crystal, symmetry, system, functional, remark, result
HgTe, P3221, "Hg-site vanadium, on 1 of 12 sublattice sites", WC, doubtful: it includes the strain energy of another functional's geometry, substitution energy 0.5 eV
(11-20)-oriented CuOSSc surface, R-3m, t_film = 3.6 Å, GGA-PBEsol, -, electron affinity 3.7 eV
FeO6Rb2Se2, R-3m, "Fe-site In, on 1 of 4 sublattice sites", r²SCAN, -, substitution energy 0.9 eV
Ir2LaO6, P-31m, -, GGA-PBEsol, -, net magnetic moment 0.3 μB per atom